First-principles data

Co2Nb (space group P6_3/mmc), uniaxial strain ∥ [0001]: -1% by HSE06 (remark: doubtful) => energy relative to the unstrained cell 0.965 meV/atom, uniaxial stress, positive in tension -2.040 GPa
Al5Mn4Ni (space group P4/mmm), (100) plane strained biaxially by +2%, remaining dimensions unchanged by PET-OMat-S (machine-learned potential) => energy relative to the unstrained cell 10.30 meV/atom, mean in-plane stress, positive in tension 5.994 GPa
CoPtTi6 (space group I4/mmm), (001) plane strained biaxially by +2%, remaining dimensions unchanged by MACE-MPA-0 (machine-learned potential) => energy relative to the unstrained cell 12.60 meV/atom, mean in-plane stress, positive in tension 6.074 GPa
Au4Br8Li3Na (space group R-3m), ε_biax = +1.2% in the (0001) plane by PBEsol => energy relative to the unstrained cell 0.381 meV/atom, mean in-plane stress, positive in tension 0.218 GPa
Hf2Te (space group C2/m), ε_biax = +1% in the (001) plane by PET-OMat-S (machine-learned potential) => energy relative to the unstrained cell 2.362 meV/atom, mean in-plane stress, positive in tension 1.534 GPa
ferroelectric lithium niobate (space group R3c), +4.5% shear, axes [0001] and [11-20] by PBEsol => energy relative to the unstrained cell 4.065 meV/atom, shear stress 2.810 GPa
O6Sc2Sr3 (space group I4/mmm), +6.75% shear, axes [100] and [001] by rigid-ion Morse (force field) => energy relative to the unstrained cell 7.255 meV/atom, shear stress 2.230 GPa
triclinic CuWO4 (space group P-1), +1% uniaxial strain along [001] by PET-OMAD-S (machine-learned potential) => energy relative to the unstrained cell 0.270 meV/atom, uniaxial stress, positive in tension 0.746 GPa
calcium hexafluorotitanate (space group Fm-3m), ε_biax = -1% in the (001) plane by PBEsol => energy relative to the unstrained cell 1.986 meV/atom, mean in-plane stress, positive in tension -1.864 GPa
Ge2Ni2U (space group I4/mmm), (100) plane strained biaxially by +3%, remaining dimensions unchanged by PET-OMat-S (machine-learned potential) => energy relative to the unstrained cell 23.31 meV/atom, mean in-plane stress, positive in tension 7.245 GPa
CoNiRu2Si4 (space group Cmmm), ε_biax = +1% in the (010) plane by r2SCAN => energy relative to the unstrained cell 1.674 meV/atom, mean in-plane stress, positive in tension 2.358 GPa
As3CuSn2 (space group Cc), +1.5% shear, axes [100] and [010] by PBEsol => energy relative to the unstrained cell 0.534 meV/atom, shear stress 0.453 GPa
As3Nb2P3Ta3V (space group C2), uniaxial strain ∥ [001]: +4.5% by PET-OMat-S (machine-learned potential) => energy relative to the unstrained cell 26.90 meV/atom, uniaxial stress, positive in tension 11.30 GPa
CoHf6Se2 (space group P-62m), uniaxial strain ∥ [1-100]: +2.4% by MACE-MPA-0 (machine-learned potential) => energy relative to the unstrained cell 3.555 meV/atom, uniaxial stress, positive in tension 2.542 GPa
CsHBr2 (space group I4/mcm), +1.5% shear strain between [110] and [001] by PET-OMAD-S+D3(BJ) (machine-learned potential) => energy relative to the unstrained cell 0.130 meV/atom, shear stress 0.088 GPa
Cu2ZnSi2 (space group C2/m), -2% biaxial strain in the (001) plane by r2SCAN (remark: doubtful) => energy relative to the unstrained cell 4.483 meV/atom